Calculated properties

revPBE gives the (010) face of VSi in Amm2, no. 38 (film thickness 9.0 Å) a density of states within about 0.2 eV of the Fermi level of 0.637 states/eV per atom.

DFT (LDA) gives the (100) face of TiTaAl4 in P2/m, no. 10 (film thickness 18.1 Å) a density of states within about 0.2 eV of the Fermi level of 0.440 states/eV per atom.

DFT-PBEsol predicts that the (100) surface of TaNiSi2 in Pmn21 (6.1 Å film) has a density of states within about 0.2 eV of the Fermi level of 0.558 states/eV per atom.

AM05 predicts that the (001) surface of MgAl in Fd-3m (4.2 Å film) (remark: doubtful) has a density of states within about 0.2 eV of the Fermi level of 0.744 states/eV per atom.

PBE+D3(BJ) predicts that a two-dimensional structure of Pt2SSeTe2 in P3m1, no. 156 (N = 3 layers) has a density of states within about 0.2 eV of the Fermi level of 0.304 states/eV per atom.

DFT (LDA) gives the (001) face of C54 TiSi2 in Fddd, no. 70 (film thickness 8.6 Å) a density of states within about 0.2 eV of the Fermi level of 0.726 states/eV per atom.

RPBE predicts that Cu2NI in C2, no. 5 has a density of states within about 0.2 eV of the Fermi level of 0.797 states/eV per atom and a mean Fermi velocity of 2.992 10⁵ m/s.

DFT (r2SCAN) gives NbMo2 in Fmmm, no. 69 a density of states within about 0.2 eV of the Fermi level of 0.496 states/eV per atom and a mean Fermi velocity of 8.337 10⁵ m/s.

RPBE+D3 gives the (111) face of L12 LiAu3 (film thickness 4.6 Å) (remark: doubtful) a density of states within about 0.2 eV of the Fermi level of 0.195 states/eV per atom.

WC gives the (0001) face of dhcp Al (film thickness 4.7 Å) (remark: doubtful) a density of states within about 0.2 eV of the Fermi level of 0.602 states/eV per atom.

DFT-PBE predicts that the (001) face of rutile-type WO2 (film thickness 6.8 Å) (remark: doubtful) has a density of states within about 0.2 eV of the Fermi level of 0.152 states/eV per atom.

DFT-PBEsol gives the (111) surface of Li3As in Pm-3m (11.4 Å film) a density of states within about 0.2 eV of the Fermi level of 0.429 states/eV per atom.

LDA (VWN) predicts that the (111) surface of YPb3 in Pm-3m (17.0 Å film) (remark: doubtful) has a density of states within about 0.2 eV of the Fermi level of 0.754 states/eV per atom.

DFT (LDA) gives Pb3SiC2 in P3m1, no. 156 a density of states within about 0.2 eV of the Fermi level of 0.314 states/eV per atom.

revPBE predicts that the (10-10) surface of Pd2Si in P-62m (22.4 Å film) has a density of states within about 0.2 eV of the Fermi level of 0.226 states/eV per atom.

DFT-PBEsol predicts that the (010) face of Y2AlSnSi2 in C2/m, no. 12 (film thickness 8.3 Å) has a density of states within about 0.2 eV of the Fermi level of 0.441 states/eV per atom.

DFT-PBE gives the (001) face of GdN in Fm-3m, no. 225 (film thickness 10.0 Å) a density of states within about 0.2 eV of the Fermi level of 0.016 states/eV per atom and a largest spin moment on one atom of 6.797 μB.

DFT-PBE gives the (10-10) surface of TiMoN2 in P-3m1 (7.4 Å film) a density of states within about 0.2 eV of the Fermi level of 0.596 states/eV per atom.

DFT-PBE gives a thin film exposing the (001) face of Ni2Cu3 (t_film ≈ 12 Å, surface ∥ parent {110}_cubic, outermost Cu → Au) (remark: doubtful) a density of states within about 0.2 eV of the Fermi level of 0.861 states/eV per atom.

DFT-PBE predicts that the (11-20) surface of Zr2CS MAX phase in P63/mmc (8.6 Å film) has a density of states within about 0.2 eV of the Fermi level of 0.506 states/eV per atom.

DFT-PBEsol gives the (100) face of Ni2B in I4/mcm, no. 140 (film thickness 9.9 Å) a density of states within about 0.2 eV of the Fermi level of 0.723 states/eV per atom.

PW91 predicts that the (110) face of TiCoCuAl in P4mm, no. 99 (film thickness 9.9 Å) has a density of states within about 0.2 eV of the Fermi level of 0.778 states/eV per atom.

DFT-PBEsol gives the (100) face of Ga2AlAsSb2 in I-4m2, no. 119 (film thickness 10.7 Å) a density of states within about 0.2 eV of the Fermi level of 0.395 states/eV per atom.

DFT-PBEsol predicts that the (101) face of LaFe2P2 in I4/mmm, no. 139 (film thickness 3.6 Å) (remark: doubtful) has a density of states within about 0.2 eV of the Fermi level of 1.756 states/eV per atom.